Simulation summary

With a mean-field microkinetic model on r²SCAN+rVV10//rev-vdW-DF2 (worse than guessing on published processes), we obtain for the TiF4/purge/Si2H6/purge sequence for thermal TiSi2 ALD on C54-TiSi2(111) with Si termination (doses: 10 Pa for 2 s then 100 Pa for 10 s, with 5 s purges) (remark: this model missed its lab check; some by-products' volatility is assumed; saturation is unsure, as dense layers rebuild the surface; no growth of TiSi2; that may be false, as this functional puts deposition too far uphill) a net Si growth per cycle (200 °C) of 0.057 atoms/nm² and a net Ti growth per cycle (200 °C) of 0.029 atoms/nm². Calculations on thermal ALD of TaSi2 on Si-terminated TaSi2(10-12) using Ta(CH3)3Cl2, SiH4 and H2 in sequence (doses: 10 Pa for 2 s then 100 Pa for 10 s then 100 Pa for 10 s, with 5 s purges) with a mean-field microkinetic model on r²SCAN+rVV10//rev-vdW-DF2 (worse than guessing on published processes) (remark: this model missed its lab check; the model has no sink for the precursor's carbon, so any that stays limits growth; saturation is unsure, as dense layers rebuild the surface; no growth of TaSi2, with solid SiC favoured; that may be false, as this functional puts deposition too far uphill) yield a net Si growth per cycle (300 °C) of 0.17 atoms/nm², a net Ta growth per cycle (300 °C) of 0.085 atoms/nm², a net Si growth per cycle (400 °C) of 0.26 atoms/nm² and a net Ta growth per cycle (400 °C) of 0.13 atoms/nm². Calculations on thermal ALD of TiSi on Si-terminated TiSi(210) (axes b < c < a) from TiBr4, then SiHCl3, then H2 (doses: 10 Pa for 2 s then 100 Pa for 10 s then 100 Pa for 10 s, with 5 s purges) with a mean-field microkinetic model on rev-vdW-DF2 (worse than guessing on published processes) (remark: this model missed its lab check; no growth of TiSi; that may be false, as this functional puts deposition too far uphill; not yet steady) yield a net Si growth per cycle (100 °C) of 0.00 atoms/nm² and a net Ti growth per cycle (100 °C) of 0.00 atoms/nm². With a mean-field microkinetic model on optB88-vdW//rev-vdW-DF2 (worse than guessing on published processes), we obtain for WSi2 thermal ALD with alternating W(CH3)6 and SiH2I2 pulses, W(CH3)6 first, on Si-terminated tetragonal WSi2(112) (doses: 10 Pa for 2 s then 100 Pa for 10 s, with 5 s purges) (remark: this model missed its lab check; growth from the precursor alone may be false; the model has no sink for the precursor's carbon, so any that stays limits growth; some by-products' volatility is assumed; saturation is unsure, as dense layers rebuild the surface; no growth of WSi2, with solid SiC favoured; that may be false, as this functional puts deposition too far uphill) a net Si growth per cycle (100 °C) of 0.00 atoms/nm² and a net W growth per cycle (100 °C) of 0.00 atoms/nm².